Within r2SCAN, Sc4As3Te (space group Cmmm, orthorhombic) is found to have a volume of 22 Å³/atom.